DFT results

| formula | space group | system | method | remark | result |
|---|---|---|---|---|---|
| In3GaAl2Sb6 | P-4m2, no. 115 | +1% biaxial strain in the (001) plane | MACE-MPA-0 (machine-learned potential) | - | volume 33 Å³ per atom |
| PbGeSSe | Pmc21, no. 26 | - | GGA-PBEsol | doubtful | hole mass (harmonic mean over directions) 0.444 m_e |
| ordered Sn0.5Si0.5TiO4 | Cmm2, no. 35 | - | SevenNet-0+D3(BJ) (machine-learned potential) | - | lowest optical phonon at the zone centre (negative if imaginary) 78.61 cm⁻¹ |
| MgCrO4 | I41/amd, no. 141 | - | GGA-PBEsol | without LO-TO splitting | highest zone-center phonon 964 cm⁻¹ |